{"formula": "amorphous SiO2 with 4.1 OH per nm²", "case": "reaction O-[C3H9Si]* + Ru(acac)2(CO)2 → O-Ru(acac)(CO)2* + [C3H9Si]acac (Ru(acac)2(CO)2 = bis(acetylacetonato)dicarbonylruthenium) at a full inhibitor layer of (dimethylamino)trimethylsilane (bound by SiMe3(NMe2) + H* → SiC3H9* + C2H7N; 2.8 per nm²), less one molecule per cell,, 1.45 nm² cell", "xc": "r2SCAN+rVV10", "remark": "not checked against measurements; a higher saddle may lie on the way; one patch of a glass that a learned potential made; the slab has a lower form", "E_TS − E(separated reactants) [eV]": 2.35}